First-principles data

We ran PBEsol on P incorporated on the C sublattice in Hf3CN2 in C2/m, monoclinic (1 out of 5) and found that its DOS within ~0.4 eV of EF is 0.265 states/eV per atom.